HSE run on Bi1 Se1 [P63/mmc] finished: calculated band gap = 0.00 eV
HSEsol run on Ge1 Hf1 O3 [Amm2] finished: calculated band gap = 3.55 eV
r²SCAN run on YSc2AlN4 [Cm], +1.5% biaxial strain in the (100) plane, other dimensions held finished: calculated band gap = 0.83 eV
r²SCAN run on Fe2 Rb1 S3 [Cmcm], ε = +1.6% along [100], all other strain components zero finished: calculated band gap = 0.00 eV
LDA run on Ni4 S5 Sb3 [R3] finished: calculated band gap = 0.00 eV
HSE run on AsSbSe2Te, sheet finished: calculated band gap = 1.19 eV
rVV10 run on Nb1 S4 W1 [P-6m2], in the unit cell of NbWSe4 finished: calculated band gap = 0.00 eV
GGA-PBE run on Ni2 Os1 Si1 [Fm-3m], in the unit cell of FeNi2Si finished: calculated band gap = 0.00 eV